Computed values

## [TiOCl3(OH)]²⁻ dissolved in water, distorted square-pyramidal environment, total spin 0
ωB97M-V/SMD//B3LYP-D4 with no outer waters results
smallest Ti–Cl Wiberg bond index (WBI): 0.51
highest Wiberg bond index (WBI) between Ti and Cl: 0.58
titanium–oxo Wiberg bond order (WBO): 1.84
Ti–OH Wiberg bond index: 0.71

## [TiCl2(H2O)4]⁺(aq), octahedral structure, 2S + 1 = 2
ωB97M-V/SMD//B3LYP-D4 with no outer waters results
smallest Ti–Cl Wiberg bond index (WBI): 0.67
highest Wiberg bond index (WBI) between Ti and Cl: 0.83
Ti–O_w Wiberg bond index (min): 0.30
max. WBI(Ti–OH2): 0.37